Simulation summary

compound; symmetry; case; functional; remark; result
Sc3PTe; P21/m; Br incorporated on the Te sublattice, 1 of 6 replaced; HISS; -; density of states within about 0.4 eV of the Fermi level 0.514 states/eV per atom
NiGdO3; R-3c; N incorporated on the O sublattice, dopant: N, 16.7%; GGA-PBEsol; doubtful; net spin moment of the cell 13.39 μB
Sb3AsS6; Pmc21; sheet, 2 layers; vdW-DF2; -; cleavage energy 0.37 J/m²
Al2Ni2TaGe; I4/mmm; -; r²SCAN; doubtful: the cell and its end members may not have kept one structure; energy of mixing from TaNi2Al3 and TaNi2Ge3 in the P4/mmm structure -49.31 meV/atom
Sn3Se2S4; P-1; sheet, 2 layers; rev-vdW-DF2; -; electron affinity 5.50 eV
ThC; -; (001) slab, thickness ~8 Å, Zr replacing the outermost Th atoms; PBEsol+SOC; -; density of states within about 0.2 eV of the Fermi level 0.666 states/eV per atom
MnK2I3Cl3; Fmm2; -; PET-OMat-S (machine-learned potential); doubtful: the cell and its end members may not have kept one structure; energy of mixing from K2MnCl6 and K2MnI6 in the Fm-3m structure 10.13 meV/atom
In3AuCo; P3m1; -; HSE06; -; theoretical band gap 0.00 eV
IrRu; I41/amd; (110) facet, 9.4 Å thick film; vdW-DF-cx; doubtful: it includes the strain energy of another functional's geometry; surface energy 3.63 J/m²
K2HOBr; P21/m; (100) facet, 12.6 Å thick film; LDA; -; theoretical band gap 3.24 eV
T′-La2CuO4; I4/mmm; As substituting for O (6-fold site), 1 in 20; r²SCAN+D3(BJ)-ATM; -; substitution energy 4.91 eV
AgSrBa3; Pm-3m; -; TM; -; density of states within about 0.4 eV of the Fermi level 1.409 states/eV per atom
Al3Ca2; Fdd2; -; PET-MAD-S 1.6 (machine-learned potential); -; "shear modulus (Hill average) 29.94 GPa; Young's modulus (Hill average) 73.03 GPa; Poisson's ratio (Hill average) 0.220; longitudinal speed of sound in a polycrystal 6.186 km/s; transverse speed of sound in a polycrystal 3.708 km/s; elastic Debye temperature 420.1 K"
TaMoS4; P1; -; r²SCAN+D3(BJ); -; "lattice constant a 5.633 Å; lattice constant b 6.334 Å; lattice constant c 6.517 Å"
Ag3PdLa4; P4/mmm; Cd incorporated on the Pd sublattice, 1 of 4 replaced; r²SCAN+SOC; doubtful: it includes the strain energy of another functional's geometry; substitution energy 0.82 eV
TaAsO5; P4/n; (100) facet, 10.0 Å thick film; OFR2; -; theoretical smallest direct gap 2.606 eV
VLiRb2S4; Fddd; (010) facet, 9.8 Å thick film; HSE06; -; "mean distance to the nearest neighbour 2.442 Å; distance between the film's outermost nuclei 8.886 Å; shortest distance between two atoms 2.115 Å"
V2TiHfO8; -; (100) slab, slab thickness of about 10 Å, surface indexed in the ordered cell; HISS; -; magnetic moment 0.17 μB per atom
Mo2Zr3HfSi4; Amm2; -; r²SCAN; -; "density of states within about 0.4 eV of the Fermi level 0.358 states/eV per atom; shear modulus (Hill average) 111.6 GPa; Young's modulus (Hill average) 275.9 GPa; energy of mixing from Hf2MoSi2 and Zr2MoSi2 in the P4/mbm structure 0.440 meV/atom; Poisson's ratio (Hill average) 0.236; longitudinal speed of sound in a polycrystal 6.610 km/s"
BiNb5; C2/m; Sb incorporated on the Bi sublattice, 1 of 4 replaced; r²SCAN; -; substitution energy -1.11 eV
TaGaOBr4; P1; -; rev-vdW-DF2; -; "lattice constant a 3.870 Å; lattice constant b 6.894 Å; lattice constant c 7.418 Å; density 5.350 g/cm³; mean distance to the nearest neighbour 2.474 Å; mean distance from Br to its nearest neighbour 2.559 Å"
LaYAsSb; R3m; -; HSE06; -; density of states within about 0.4 eV of the Fermi level 0.091 states/eV per atom
CdGePAs; Cc; (010) facet, 8.2 Å thick film; LDA; doubtful: it includes the strain energy of another functional's geometry; surface energy 0.74 J/m²
GaIn5P4As2; P-4m2; Sb incorporated on the P sublattice (next to 4 In), 1 of 8 replaced; LDA; -; substitution energy 0.52 eV
Ga3InBa2Ge4; P-4m2; neutral In-on-Ge antisite defect (site 3 of 3), 30-atom supercell, referenced to the pure elements; r²SCAN; -; formation energy -0.22 eV
Ru3Nb2Ti; P-3m1; (10-10) facet, 15.2 Å thick film; SevenNet-0 (machine-learned potential); -; surface energy 1.68 J/m²
C49 TiSi2; -; (110) facet, 13.6 Å thick film; GGA-PBEsol; -; density of states within about 0.2 eV of the Fermi level 0.403 states/eV per atom
monoclinic V6C5; C2/m; -; vdW-DF-C09; -; density of states within about 0.4 eV of the Fermi level 0.476 states/eV per atom
Si3C4; Imm2; -; vdW-DF2; -; density of states within about 0.4 eV of the Fermi level 0.120 states/eV per atom
AlPtLu; Pnma; (001) facet, 11.5 Å thick film; GGA-PBEsol; -; density of states within about 0.2 eV of the Fermi level 0.635 states/eV per atom
SnTaZr2Se8; -; neutral Ta-on-Zr antisite defect (site 1 of 2) in a sheet, supercell size: 36 atoms; GGA-PBEsol; -; work function 5.34 eV
CaIr2Ge2; I4/mmm; -; GGA-PBEsol; -; density of states within about 0.4 eV of the Fermi level 0.306 states/eV per atom